{"formula": "LaInN", "sg": "P4/nmm", "xc": "MACE-MPA-0 (machine-learned potential)", "stiffness matrix element C44 [GPa]": 3.93, "Voigt-Reuss-Hill Poisson ratio ν_VRH": 0.377, "vL (polycrystal) [km s⁻¹]": 3.118, "isotropic aggregate VS [km s⁻¹]": 1.387, "Debye temperature derived from elastic moduli [K]": 150.0}
{"formula": "In2Al5Sb7", "sg": "I-4m2, No. 119", "xc": "PET-OMat-S+D3(BJ) (machine-learned potential)", "stiffness matrix element C44 [GPa]": 33.20, "Voigt-Reuss-Hill Poisson ratio ν_VRH": 0.287, "Vickers hardness (empirical model) [GPa]": 3.727, "vL (polycrystal) [km s⁻¹]": 4.192, "isotropic aggregate VS [km s⁻¹]": 2.291, "Debye temperature derived from elastic moduli [K]": 242.9}